Simulation summary

* ordered Sn0.3Ge0.3Si0.4 [R3m]: PET-OMat-S (machine-learned potential) (remark: without LO-TO splitting) ω_max(Γ) 399 cm^-1